Computed values

[EV93] anti-CdI2-type Ti2O (#164): average DOS within approximately ±0.4 eV of the Fermi level = 0.391 states/eV per atom
[vdW-DF3-opt2] CoGe2 (#64), (100) in-plane biaxial strain of -1.5%: average DOS within approximately ±0.4 eV of the Fermi level = 0.439 states/eV per atom
[DFT (PBEsol)] Hf2ZrO (#65): average DOS within approximately ±0.4 eV of the Fermi level = 0.482 states/eV per atom, highest Γ-point phonon frequency of the simulation cell = 524.4 cm-1
[DFT (r2SCAN)] L11 NiCu (remark: doubtful): average DOS within approximately ±0.4 eV of the Fermi level = 0.957 states/eV per atom, degree of spin polarisation around EF = -38.18 %, maximum site-projected spin moment = 0.307 μB
[r²SCAN+rVV10] TaVO4 (#22) (remark: not the ground state): average DOS within approximately ±0.4 eV of the Fermi level = 0.325 states/eV per atom, maximum site-projected spin moment = 1.559 μB
[PBEsol+SOC] CaNi2Sn2O7 (I4/mmm) (remark: not the ground state): average DOS within approximately ±0.4 eV of the Fermi level = 0.160 states/eV per atom, maximum site-projected spin moment = 1.462 μB, maximum magnitude of the site-projected orbital moment = 0.149 μB
[SCAN] WSe2 (#136): average DOS within approximately ±0.4 eV of the Fermi level = 0.610 states/eV per atom
[vdW-DF3-opt1] AlMoV4 (#123): average DOS within approximately ±0.4 eV of the Fermi level = 0.961 states/eV per atom
[DFT-LDA] Al3Rh2Re (#123): average DOS within approximately ±0.4 eV of the Fermi level = 0.540 states/eV per atom
[DFT (PBEsol)] YZn2Al2 (Fmmm): average DOS within approximately ±0.4 eV of the Fermi level = 0.278 states/eV per atom, highest Γ-point phonon frequency of the simulation cell = 332.9 cm-1
[mBEEF] Ca2AgAuCu2Si4 (C222): average DOS within approximately ±0.4 eV of the Fermi level = 0.302 states/eV per atom, ΔE_mix vs. I-4m2 CaAgCuSi2 and I-4m2 CaAuCuSi2 = -0.937 meV/atom
[DFT (PBEsol)] GaMoNbTi (#35) (remark: doubtful: it relaxed to a cell whose proportions differ from the given one's by over 8%): average DOS within approximately ±0.4 eV of the Fermi level = 0.522 states/eV per atom
[vdW-DF-cx] Cu3AgIr (#8): average DOS within approximately ±0.4 eV of the Fermi level = 0.546 states/eV per atom
[DFT (PBEsol)] CdZnCa2Si2 (#12): average DOS within approximately ±0.4 eV of the Fermi level = 0.238 states/eV per atom, Voigt–Reuss–Hill shear modulus = 39.54 GPa, VRH-averaged elastic modulus E = 95.43 GPa, highest Γ-point phonon frequency of the simulation cell = 319.5 cm-1, polycrystalline Poisson's ratio ν (Hill average) = 0.207, aggregate compressional wave velocity VP = 5.140 km s⁻¹
[rVV10] Ti2Te5Se (#6): average DOS within approximately ±0.4 eV of the Fermi level = 0.385 states/eV per atom, Voigt–Reuss–Hill shear modulus = 17.77 GPa, VRH-averaged elastic modulus E = 45.96 GPa, highest Γ-point phonon frequency of the simulation cell = 249.9 cm-1, ΔE_mix vs. P21/m TiSe3 and P21/m TiTe3 = 0.294 meV/atom, polycrystalline Poisson's ratio ν (Hill average) = 0.293
[rev-vdW-DF2] Zr3HfSe6Te2 (#156), +1.5% biaxial strain parallel to (0001), zero out-of-plane strain: average DOS within approximately ±0.4 eV of the Fermi level = 0.238 states/eV per atom
[DFT (r2SCAN)] Co4AlIn2Ge (Pmmm): average DOS within approximately ±0.4 eV of the Fermi level = 0.504 states/eV per atom, degree of spin polarisation around EF = -13.14 %, highest Γ-point phonon frequency of the simulation cell = 292.1 cm-1, maximum site-projected spin moment = 0.924 μB, ΔE_mix vs. Pmmm Co4Al3Ge and Pmmm Co4In3Ge = 83.60 meV/atom
[DFT (PBEsol)] SnMoS3Se (#12): average DOS within approximately ±0.4 eV of the Fermi level = 0.505 states/eV per atom
[HISS] HfGaAl2 (Fmmm): average DOS within approximately ±0.4 eV of the Fermi level = 0.226 states/eV per atom
[hybrid DFT (HSE06)] In2CdAg3Pd3Pt3 (#35): average DOS within approximately ±0.4 eV of the Fermi level = 0.227 states/eV per atom
[DFT (r2SCAN)] Ga3N2As (#156), (10-10) in-plane biaxial strain of -2%: average DOS within approximately ±0.4 eV of the Fermi level = 0.070 states/eV per atom, ΔE vs. the undeformed cell = 9.706 meV/atom, direction-averaged in-plane stress σip (positive for tension) = -5.433 GPa
[r²SCAN+SOC] Sr2Mg4Pt2SnPb (Amm2): average DOS within approximately ±0.4 eV of the Fermi level = 0.506 states/eV per atom, ΔE_mix vs. I4mm SrMg2PtSn and I4mm SrMg2PtPb = 0.661 meV/atom
[DFT (r2SCAN)] TaNi2 (Cmcm), on the lattice of TaPt2: average DOS within approximately ±0.4 eV of the Fermi level = 0.478 states/eV per atom, highest Γ-point phonon frequency of the simulation cell = 181.6 cm-1
[rVV10] SnTiHf2Se8 (#12): average DOS within approximately ±0.4 eV of the Fermi level = 0.264 states/eV per atom, Voigt–Reuss–Hill shear modulus = 18.52 GPa, VRH-averaged elastic modulus E = 47.33 GPa, highest Γ-point phonon frequency of the simulation cell = 248.6 cm-1, polycrystalline Poisson's ratio ν (Hill average) = 0.278